{"formula": "glassy Sc₂O₃-doped TiO₂ (6.4 mol% Sc₂O₃)", "xc": "r2SCAN+rVV10", "remark": "a learned potential made the glass; this method failed its lab check; its conductivities tend to be low", "thermal conductivity (Allen-Feldman, 100 K) [W/m-K]": 0.530, "thermal conductivity (Allen-Feldman, 150 K) [W/m-K]": 0.790, "thermal conductivity (Allen-Feldman, 200 K) [W/m-K]": 0.978, "thermal conductivity (Allen-Feldman, 250 K) [W/m-K]": 1.11, "thermal conductivity (Allen-Feldman, 400 K) [W/m-K]": 1.33, "thermal conductivity (Allen-Feldman, 500 K) [W/m-K]": 1.39}
{"formula": "glassy Ge₄₄As₂₆Se₂₀Te₁₀", "xc": "r2SCAN+rVV10", "remark": "a learned potential made the glass; this method failed its lab check; its conductivities tend to be low", "thermal conductivity (Allen-Feldman, 600 K) [W/m-K]": 0.200}